Calculated properties

rhombohedral CsKZnS$_2$O$_6$ in R3m was studied in SevenNet-0 (machine-learned potential), where its bulk modulus B$_0$ equals 37 GPa.
A (100)-oriented surface of orthorhombic titanium monosilicide in Cmmm (7.3 Å slab) was studied in RPBE, where its workfunction equals 3.79 eV.